Relaxed structures from a DFT study of Be on Sn's site in Zn2SnO4 (P4122)

They can include metastable forms and reference structures, such as a clean host or a free molecule. Learned potentials proposed many of the starting structures, and made any amorphous part.

A periodic cell (BeO64Sn15Zn32, charge +2), relaxed in r2SCAN with forces of up to 0.35 eV/Å left:
112
Lattice="6.133 6.133 -8.6148 6.133 -6.133 -8.6148 -6.133 6.133 -8.6148" pbc="T T T"
Zn 4.772 6.124 -23.721
O 6.08 4.551 -23.619
O 4.542 3.199 -21.617
O 4.58 6.066 -21.624
O 7.73 3.173 -21.453
Zn 6.126 4.719 -21.525
Zn 4.582 7.655 -20.497
O 2.93 4.593 -19.498
Sn 7.587 3.04 -19.394
O 6.203 4.538 -19.44
O 6.183 1.541 -19.276
O 9.086 1.552 -19.309
O 2.959 7.762 -19.298
O 2.96 1.623 -19.169
Zn 4.579 4.591 -18.346
Be 3.1 2.155 -17.642
O 1.709 2.946 -17.351
O 7.675 0.101 -17.286
O 7.737 2.939 -17.32
O 1.554 6.186 -17.31
O 1.603 9.056 -17.306
O 10.784 0.094 -17.185
Sn 9.245 1.43 -17.244
Zn 0.098 1.506 -17.201
Zn 6.194 1.554 -17.237
O 4.471 2.854 -17.21
O 4.571 6.167 -17.175
Sn 3.061 7.526 -17.223
O 1.771 0.112 -16.879
O 3.008 0.738 -16.654
Zn 1.526 4.559 -16.192
Zn 1.598 10.515 -15.994
O 3.138 1.344 -15.186
O 5.994 1.536 -15.222
O 9.32 1.586 -15.173
Sn 4.652 3.082 -15.176
O 3.219 7.7 -15.157
O -0.073 1.585 -15.14
Sn -1.458 3.076 -15.077
O 6.064 4.531 -15.066
Zn -1.361 6.142 -15.078
Zn 4.781 6.128 -15.078
O -0.041 7.7 -15.132
Sn -1.435 9.186 -15.069
O 3.274 -1.579 -14.964
O 9.349 -1.572 -15.015
O 3.176 4.514 -15.02
O -0.064 4.562 -15.025
Zn 4.803 -0.006 -14.891
Zn 7.679 1.569 -14.022
Zn 1.566 7.656 -13.993
Zn 1.443 1.507 -13.938
O 4.525 3.125 -13.1
O 4.594 -2.961 -12.994
Sn 9.199 -1.424 -12.951
O -1.591 3.212 -12.996
O 4.591 6.026 -12.99
O -1.566 6.077 -12.959
Sn 3.087 -1.48 -12.886
Zn 6.147 -1.422 -12.906
O 1.578 -0.106 -12.857
O 4.578 -0.089 -12.909
O 7.681 -0.054 -12.903
O 1.589 3.172 -12.853
Sn 3.079 4.665 -12.941
Zn 6.151 4.732 -12.939
Zn 0.014 4.766 -12.949
O 1.589 6.047 -12.858
O 7.707 -2.924 -12.849
O 7.692 3.22 -12.844
Zn 4.58 1.559 -11.826
Zn 4.622 7.64 -11.833
Zn -1.589 7.694 -11.807
O 2.971 4.533 -10.865
Sn 7.575 -3.042 -10.783
O 2.933 -1.605 -10.838
O 6.195 -1.561 -10.821
Zn 1.38 -0.021 -10.764
Zn 7.504 0.019 -10.797
Sn 1.486 3.043 -10.781
Sn 7.564 3.086 -10.76
O 0.097 4.547 -10.84
O -3.198 4.592 -10.85
O 6.272 4.649 -10.779
Zn 1.408 6.122 -10.765
O 6.249 -4.589 -10.666
O 2.94 1.55 -10.689
O 0.057 1.581 -10.726
O 6.2 1.59 -10.717
Zn -1.538 4.077 -10.024
Zn 4.578 -1.545 -9.685
Zn 4.62 4.589 -9.677
O 1.572 0.07 -8.685
O 1.589 2.929 -8.713
O 4.572 0.062 -8.559
Zn 0.009 1.359 -8.622
Sn 3.08 1.439 -8.614
Zn 6.13 1.373 -8.616
O 4.586 -3.196 -8.533
O -1.578 2.891 -8.527
O 4.572 2.931 -8.53
Zn 1.571 -1.533 -7.558
Zn 1.581 4.587 -7.574
O -0.04 1.557 -6.527
O 3.215 1.569 -6.546
Sn -1.408 3.044 -6.45
O -0.074 4.592 -6.47
O 3.201 -1.566 -6.392
Zn 1.577 1.567 -5.404
Sn 3.063 -1.424 -4.342
O 1.576 -0.047 -4.267
Zn 1.501 0.085 -2.211

A periodic cell (BeO160Sn39Zn80, charge +2), relaxed in r2SCAN with forces of up to 0.13 eV/Å left:
280
Lattice="6.133 12.266 -8.6148 6.133 12.266 8.6148 12.266 -6.133 -8.6148" pbc="T T T"
O 18.261 7.693 -15.179
Zn 16.95 6.127 -15.072
O 16.803 3.204 -12.994
O 16.816 6.077 -12.977
O 16.795 9.331 -12.994
Sn 15.308 4.701 -12.909
O 13.817 6.078 -12.854
Zn 18.373 10.905 -12.894
O 13.823 9.345 -12.817
O 19.936 9.351 -12.836
Zn 16.812 7.688 -11.82
Sn 13.693 3.06 -10.761
O 12.32 4.56 -10.819
O 15.187 4.552 -10.844
Zn 13.636 6.129 -10.752
Sn 19.823 9.206 -10.757
O 12.312 10.71 -10.795
O 15.185 10.688 -10.831
O 18.452 10.707 -10.812
Zn 19.777 12.268 -10.774
Zn 13.636 -0.014 -10.745
O 12.323 1.551 -10.708
O 15.187 1.566 -10.675
O 12.316 7.697 -10.697
O 15.18 7.712 -10.67
O 18.454 7.699 -10.725
Sn 13.683 9.203 -10.746
O 18.462 13.83 -10.714
O 21.33 13.837 -10.686
Zn 10.697 4.571 -9.705
Zn 16.834 4.58 -9.689
Zn 16.839 10.706 -9.673
Zn 10.703 10.778 -9.653
O 13.83 0.068 -8.654
O 13.842 2.928 -8.69
O 13.843 6.186 -8.655
O 7.713 9.032 -8.689
O 13.844 9.05 -8.678
O 19.965 12.315 -8.67
O 19.976 15.184 -8.693
Zn 12.102 -4.613 -8.632
O 10.691 0.066 -8.561
Zn 12.253 1.395 -8.611
Sn 15.339 1.446 -8.606
O 10.712 6.184 -8.556
O 16.842 6.193 -8.556
Sn 9.22 7.544 -8.634
Zn 12.281 7.499 -8.606
Zn 18.402 7.51 -8.61
Sn 15.34 7.563 -8.603
O 13.838 12.316 -8.647
O 10.58 12.466 -8.614
Zn 12.307 13.628 -8.609
Zn 18.402 13.637 -8.608
Sn 15.345 13.692 -8.604
Sn 21.46 13.688 -8.616
O 10.68 2.932 -8.535
O 10.674 9.084 -8.527
O 16.828 9.058 -8.515
O 16.84 12.317 -8.536
O 16.826 15.188 -8.521
Zn 7.689 4.57 -7.546
Zn 13.836 4.574 -7.523
Zn 13.856 10.688 -7.528
Zn 19.952 10.705 -7.534
Zn 19.934 16.83 -7.542
Zn 13.786 -1.403 -7.4
Zn 7.667 10.217 -7.197
O 8.949 14.053 -6.691
O 9.333 1.582 -6.552
O 9.314 7.743 -6.556
Zn 10.88 12.223 -6.61
Sn 10.813 15.384 -6.595
O 9.291 -4.551 -6.541
O 12.201 1.562 -6.511
O 15.477 1.593 -6.534
Sn 10.832 3.069 -6.463
Zn 10.889 6.117 -6.458
O 6.082 7.73 -6.511
O 12.211 7.682 -6.51
O 15.487 7.706 -6.528
O 18.351 7.695 -6.505
Sn 10.853 9.18 -6.46
O 12.113 13.829 -6.537
O 15.455 13.842 -6.532
O 18.333 13.824 -6.498
O 21.586 13.82 -6.535
Sn 16.96 15.327 -6.451
O 12.204 16.839 -6.455
Zn 17.019 18.398 -6.463
Sn 10.759 -3.049 -6.44
O 9.298 -1.563 -6.361
O 12.155 -1.566 -6.381
Zn 10.849 0.02 -6.448
O 6.075 4.575 -6.405
O 9.338 4.562 -6.378
O 12.214 4.561 -6.401
O 15.487 4.573 -6.356
Zn 17.03 6.138 -6.448
Sn 4.647 9.18 -6.443
Sn 16.981 9.193 -6.442
O 6.031 10.697 -6.396
O 9.337 10.704 -6.393
O 12.198 10.704 -6.444
O 15.491 10.68 -6.36
O 18.359 10.685 -6.369
Zn 17.038 12.255 -6.433
O 15.47 16.824 -6.379
O 18.333 16.828 -6.397
O 21.587 16.826 -6.372
Zn 7.692 1.557 -5.388
Zn 13.821 1.575 -5.377
Zn 7.688 7.656 -5.353
Zn 13.838 7.684 -5.383
Zn 13.783 13.835 -5.406
Zn 19.938 13.801 -5.357
Zn 19.919 19.965 -5.361
Zn 7.439 13.826 -5.255
O 10.663 12.253 -4.478
O 10.618 15.42 -4.515
O 10.681 -0.057 -4.35
O 4.561 3.202 -4.387
O 10.695 3.205 -4.393
O 16.849 3.222 -4.37
O 4.57 6.071 -4.356
O 10.701 6.078 -4.369
O 16.847 9.33 -4.353
O 10.689 9.361 -4.403
O 16.807 15.473 -4.383
O 10.706 18.323 -4.363
O 16.824 18.345 -4.36
Zn 6.129 -1.375 -4.296
Sn 9.179 -1.427 -4.283
O 13.832 -0.068 -4.274
Zn 6.142 4.744 -4.304
Sn 9.209 4.692 -4.302
Sn 15.349 4.709 -4.286
Zn 12.274 4.754 -4.308
O 16.863 6.081 -4.314
Sn 15.334 10.837 -4.301
Zn 18.407 10.834 -4.254
Zn 6.091 10.871 -4.268
Sn 9.206 10.856 -4.302
Zn 12.258 10.92 -4.339
O 7.665 12.193 -4.256
O 13.826 12.212 -4.279
O 16.859 12.18 -4.322
Sn 9.198 16.957 -4.32
Zn 12.266 17.006 -4.345
Sn 15.324 16.973 -4.312
Zn 18.385 17.026 -4.299
O 13.821 18.346 -4.261
O 7.686 -0.051 -4.241
O 7.718 3.201 -4.221
O 13.861 3.212 -4.215
O 7.704 6.062 -4.243
O 13.845 6.077 -4.242
O 13.848 9.344 -4.234
O 7.718 9.353 -4.249
O 19.955 12.174 -4.217
O 13.815 15.482 -4.245
O 19.97 15.46 -4.216
Zn 4.609 1.558 -3.257
Zn 10.697 13.832 -3.271
Zn 10.711 1.566 -3.227
Zn 4.568 7.682 -3.214
Zn 10.713 7.697 -3.243
Zn 16.864 7.692 -3.187
Zn 16.838 13.828 -3.23
Zn 10.708 19.952 -3.237
Zn 16.849 19.96 -3.234
O 9.061 16.811 -2.256
O 2.964 4.541 -2.206
O 6.211 4.566 -2.208
O 9.072 4.551 -2.232
O 12.329 4.564 -2.208
O 15.206 4.555 -2.218
Zn 7.519 6.135 -2.15
Zn 13.635 6.132 -2.157
Sn 7.573 9.2 -2.163
Sn 13.688 9.209 -2.166
O 6.191 10.695 -2.203
O 9.062 10.704 -2.248
O 12.313 10.713 -2.243
O 15.187 10.696 -2.237
Zn 13.634 12.278 -2.17
Sn 13.683 15.336 -2.167
O 12.304 16.834 -2.24
O 15.176 16.827 -2.245
Zn 13.625 18.405 -2.173
Zn 7.513 -0.001 -2.145
O 6.198 1.566 -2.095
O 9.066 1.569 -2.058
Sn 1.563 3.028 -2.103
Sn 7.582 3.063 -2.15
Sn 13.703 3.065 -2.148
O 6.198 7.704 -2.109
O 9.067 7.722 -2.08
O 12.327 7.703 -2.112
O 15.208 7.726 -2.056
O 18.529 10.607 -2.094
Zn 7.501 12.264 -2.135
O 9.056 13.847 -2.088
O 12.305 13.838 -2.131
O 15.18 13.849 -2.083
O 12.324 19.994 -2.095
O 15.192 20.008 -2.075
Sn 13.699 21.489 -2.143
O 18.571 7.66 -1.981
O 3.007 1.549 -1.917
Zn 4.621 4.586 -1.064
Zn 10.717 4.571 -1.07
Zn 16.849 4.576 -1.063
Zn 10.711 10.715 -1.084
Zn 16.827 10.73 -1.082
Zn 10.702 16.844 -1.089
Be 3.728 1.525 -0.488
O 7.711 2.917 -0.076
O 7.698 6.204 -0.06
O 13.807 6.182 -0.059
O 7.711 9.069 -0.094
O 13.813 9.071 -0.092
O 7.703 12.33 -0.055
O 13.822 12.33 -0.069
O 7.712 15.192 -0.081
O 13.829 15.196 -0.097
O 13.835 18.456 -0.068
O 4.529 2.874 -0.008
Zn 6.135 7.528 -0.001
Zn 12.242 7.519 -0.012
Sn 9.199 7.575 -0.004
Sn 15.275 7.568 0.012
O 10.703 12.328 0.045
Zn 12.261 13.649 -0.012
Sn 9.207 13.702 -0.013
Sn 15.322 13.706 -0.011
Zn 12.258 19.756 -0.006
O 1.532 2.906 0.13
O 4.573 6.202 0.061
O 10.693 6.195 0.052
O 16.831 6.218 0.054
O 4.559 9.07 0.091
O 10.686 9.07 0.076
O 16.761 9.091 0.097
O 10.689 15.201 0.076
O 10.7 18.453 0.06
O 10.681 21.325 0.098
O 2.331 1.641 0.621
Zn 7.716 4.584 1.057
Zn 7.687 10.708 1.069
Zn 13.798 10.722 1.07
O 6.083 7.719 2.106
O 9.335 7.72 2.067
O 12.197 7.703 2.096
Sn 10.829 9.203 2.147
Zn 10.893 12.272 2.146
O 9.35 13.845 2.06
O 12.208 13.837 2.097
Sn 10.837 15.337 2.146
O 3.209 4.599 2.211
Zn 4.774 6.168 2.165
Sn 4.707 9.216 2.163
O 6.084 10.712 2.22
O 9.335 10.691 2.234
O 12.198 10.704 2.215
O 9.333 16.814 2.249
Zn 10.894 18.399 2.158
Zn 7.699 7.7 3.231
Zn 7.711 13.833 3.202
O 10.684 9.342 4.228
Sn 9.21 10.825 4.295
Zn 6.144 10.894 4.32
O 7.722 12.222 4.344
O 10.697 12.208 4.258
Sn 9.209 16.962 4.314
O 7.705 9.361 4.407
O 7.751 15.425 4.451
O 9.041 10.749 6.404
Zn 7.639 12.314 6.359
O 6.264 10.787 6.501

A periodic cell (BeO160Sn39Zn80, charge +2), relaxed in r2SCAN:
280
Lattice="6.133 12.266 -8.6148 6.133 12.266 8.6148 12.266 -6.133 -8.6148" pbc="T T T"
Zn 17.027 6.132 -15.089
O 18.326 7.726 -15.142
O 16.815 3.204 -13.01
O 16.84 6.075 -12.99
O 16.815 9.347 -13.003
Sn 15.328 4.707 -12.931
O 13.829 6.081 -12.87
Zn 18.387 10.897 -12.924
O 13.851 9.343 -12.847
O 19.958 9.305 -12.848
Zn 16.846 7.691 -11.857
O 15.194 4.561 -10.861
Zn 13.647 0.023 -10.786
Sn 13.702 3.073 -10.775
O 12.322 4.572 -10.834
Zn 13.638 6.13 -10.773
Sn 13.741 9.182 -10.785
Sn 19.824 9.189 -10.766
O 12.35 10.689 -10.834
O 15.191 10.7 -10.848
O 18.458 10.694 -10.83
Zn 19.775 12.261 -10.78
O 12.323 1.578 -10.726
O 15.199 1.584 -10.686
O 12.309 7.728 -10.714
O 15.204 7.695 -10.688
O 18.456 7.686 -10.722
O 18.458 13.829 -10.719
O 21.327 13.827 -10.696
Zn 10.726 10.206 -10.019
Zn 10.703 4.563 -9.71
Zn 16.831 4.57 -9.692
Zn 16.847 10.7 -9.694
O 13.827 0.075 -8.685
O 13.847 2.935 -8.703
O 13.839 6.185 -8.675
O 7.727 9.049 -8.687
O 13.847 9.057 -8.71
O 19.96 12.318 -8.681
O 13.749 12.366 -8.659
O 19.976 15.183 -8.704
Zn 12.357 -4.617 -8.583
O 10.699 0.066 -8.567
Zn 12.261 1.387 -8.625
Sn 15.331 1.442 -8.613
O 10.702 6.176 -8.564
O 16.837 6.184 -8.558
Sn 9.186 7.517 -8.61
Zn 12.282 7.478 -8.613
Zn 18.399 7.505 -8.612
Sn 15.34 7.557 -8.612
O 16.808 12.317 -8.565
Zn 18.394 13.636 -8.624
Sn 15.321 13.694 -8.622
Sn 21.462 13.692 -8.625
Zn 12.293 13.833 -8.628
O 10.684 2.93 -8.54
O 10.677 9.024 -8.523
O 16.821 9.055 -8.533
O 16.805 15.186 -8.541
O 7.901 12.381 -8.263
O 9.129 13.01 -8.032
Zn 13.772 -1.551 -7.586
Zn 13.826 10.709 -7.563
Zn 7.683 4.557 -7.546
Zn 13.834 4.569 -7.532
Zn 19.95 10.703 -7.549
Zn 19.954 16.831 -7.55
Zn 7.718 10.514 -7.378
O 9.348 -4.554 -6.554
O 9.34 1.582 -6.554
O 9.26 13.604 -6.579
O 12.111 13.804 -6.607
O 15.438 13.848 -6.558
O 21.6 13.835 -6.555
Sn 10.764 15.345 -6.562
Sn 10.805 -3.044 -6.458
Zn 10.892 0.013 -6.467
O 12.211 1.573 -6.521
O 15.484 1.569 -6.539
Sn 10.835 3.07 -6.469
Zn 10.895 6.121 -6.457
Zn 17.027 6.127 -6.457
O 6.076 7.702 -6.527
O 9.332 7.718 -6.546
O 12.217 7.694 -6.521
O 15.475 7.702 -6.543
O 18.338 7.695 -6.514
Sn 4.682 9.189 -6.465
Sn 16.965 9.194 -6.46
O 12.176 10.722 -6.461
Zn 17.014 12.259 -6.471
O 18.325 13.825 -6.526
Sn 16.959 15.328 -6.474
O 12.173 16.793 -6.454
Zn 17.028 18.392 -6.471
O 9.323 -1.562 -6.376
O 12.196 -1.562 -6.412
O 9.335 4.56 -6.386
O 12.213 4.567 -6.408
O 15.484 4.552 -6.367
Sn 10.848 9.178 -6.446
O 6.07 10.684 -6.392
O 15.458 10.679 -6.388
O 18.334 10.697 -6.413
O 15.464 16.819 -6.387
O 18.338 16.824 -6.417
O 21.609 16.828 -6.389
O 9.396 10.692 -6.347
Zn 10.933 12.262 -6.257
Zn 7.698 1.553 -5.401
Zn 13.828 1.552 -5.392
Zn 7.678 7.664 -5.378
Zn 13.839 7.676 -5.383
Zn 13.809 13.811 -5.401
Zn 19.95 13.827 -5.397
Zn 19.968 19.953 -5.398
Zn 7.552 13.777 -5.306
O 10.616 15.374 -4.495
O 10.697 -0.048 -4.365
O 4.546 3.2 -4.387
O 10.689 3.207 -4.398
O 16.847 3.204 -4.373
O 4.569 6.077 -4.373
O 10.704 6.069 -4.366
O 10.71 9.322 -4.378
O 16.821 9.336 -4.388
O 16.813 12.212 -4.377
O 16.806 15.466 -4.406
O 10.695 18.291 -4.382
O 16.828 18.322 -4.376
Zn 6.148 -1.366 -4.34
Sn 9.199 -1.417 -4.307
O 13.834 -0.077 -4.269
Sn 9.203 4.695 -4.315
Zn 12.277 4.749 -4.308
Sn 15.347 4.694 -4.298
Zn 6.129 4.757 -4.316
O 7.699 6.063 -4.25
O 16.854 6.069 -4.343
Sn 9.202 10.794 -4.26
Zn 12.273 10.826 -4.261
Sn 15.323 10.832 -4.319
Zn 6.11 10.855 -4.283
Zn 18.387 10.907 -4.322
O 10.701 12.176 -4.279
O 13.796 12.193 -4.286
O 19.959 12.21 -4.266
O 13.813 15.459 -4.252
Sn 9.18 16.931 -4.332
Zn 12.258 16.977 -4.347
Sn 15.322 16.955 -4.321
Zn 18.402 17.011 -4.32
O 13.818 18.328 -4.267
O 7.693 -0.047 -4.238
O 7.706 3.197 -4.234
O 13.859 3.199 -4.223
O 13.847 6.068 -4.248
O 7.718 9.315 -4.22
O 13.835 9.333 -4.225
O 19.977 9.335 -4.232
O 7.697 12.165 -4.238
O 19.975 15.475 -4.234
Zn 16.842 19.917 -3.269
Zn 4.533 1.565 -3.199
Zn 10.715 1.568 -3.239
Zn 4.574 7.692 -3.237
Zn 10.72 7.663 -3.209
Zn 16.874 7.687 -3.221
Zn 10.696 13.828 -3.193
Zn 16.841 13.827 -3.241
Zn 10.697 19.928 -3.249
O 2.929 4.576 -2.257
O 9.064 16.792 -2.265
O 15.177 16.822 -2.255
Sn 7.573 3.066 -2.18
Sn 13.706 3.06 -2.157
O 9.063 4.549 -2.244
O 15.218 4.547 -2.227
O 6.195 4.56 -2.214
O 12.336 4.564 -2.209
Zn 7.518 6.128 -2.153
Zn 13.665 6.123 -2.151
Sn 19.819 9.233 -2.179
O 6.189 10.68 -2.202
O 9.06 10.665 -2.209
O 12.337 10.682 -2.186
O 15.187 10.695 -2.25
O 18.446 10.717 -2.222
Zn 13.638 12.26 -2.156
Sn 13.693 15.326 -2.166
O 12.302 16.813 -2.249
Zn 13.617 18.39 -2.181
Zn 7.509 0.008 -2.148
O 9.047 1.57 -2.074
O 6.188 7.683 -2.098
O 9.065 7.699 -2.067
O 12.345 7.686 -2.092
O 15.227 7.712 -2.073
O 18.506 7.684 -2.051
Sn 7.562 9.18 -2.14
Sn 13.718 9.185 -2.144
Zn 7.5 12.246 -2.131
O 9.049 13.832 -2.069
O 12.323 13.826 -2.106
O 15.186 13.842 -2.085
O 12.324 19.976 -2.11
O 15.214 20.026 -2.063
Sn 13.685 21.48 -2.143
O 6.16 1.565 -2.048
O 2.952 1.629 -1.935
Zn 4.579 4.629 -1.12
Zn 10.712 4.574 -1.086
Zn 16.866 4.6 -1.064
Zn 10.721 10.698 -1.057
Zn 16.829 10.727 -1.089
Zn 10.7 16.833 -1.087
Be 3.09 2.17 -0.416
O 1.696 2.955 -0.125
O 7.704 2.952 -0.094
O 7.701 6.197 -0.054
O 13.875 6.187 -0.058
O 7.71 9.048 -0.075
O 13.874 9.047 -0.08
O 13.831 12.324 -0.06
O 7.706 15.186 -0.084
O 13.838 15.191 -0.097
O 13.811 18.439 -0.082
O 4.458 2.868 0.017
Zn 6.133 7.51 0.005
Zn 12.291 7.494 0.005
Sn 9.21 7.563 0.003
Sn 15.38 7.559 -0.01
O 7.698 12.321 -0.05
Zn 12.267 13.641 -0.001
Sn 9.199 13.695 0
Sn 15.33 13.7 -0.01
O 10.697 18.452 0.04
Zn 12.25 19.77 -0.009
O 4.561 6.186 0.065
O 10.709 6.187 0.052
O 16.934 6.233 0.052
O 10.701 9.05 0.088
O 4.563 9.058 0.091
O 16.849 9.083 0.081
O 10.702 12.324 0.052
O 10.687 15.19 0.079
O 10.692 21.328 0.076
Zn 7.699 4.601 1.079
Zn 7.682 10.7 1.068
Zn 13.819 10.702 1.061
O 6.079 7.693 2.109
O 9.343 7.709 2.077
O 12.211 7.694 2.102
Zn 10.893 12.269 2.149
O 9.344 13.834 2.069
O 12.209 13.828 2.097
Zn 10.888 18.392 2.14
O 3.153 4.505 2.204
Zn 4.758 6.142 2.155
Sn 4.712 9.201 2.163
Sn 10.838 9.192 2.153
O 6.087 10.699 2.227
O 9.342 10.683 2.225
O 12.206 10.698 2.205
Sn 10.834 15.327 2.153
O 9.336 16.814 2.226
O 12.206 16.83 2.205
Zn 7.697 7.692 3.23
Zn 7.695 13.833 3.205
O 10.684 9.344 4.239
Sn 9.197 10.837 4.275
Zn 6.144 10.905 4.335
O 10.699 12.209 4.276
Sn 9.197 16.975 4.288
O 7.71 9.354 4.407
O 7.723 12.231 4.369
O 9.066 10.723 6.391
Zn 7.642 12.361 6.421
O 6.283 10.795 6.488
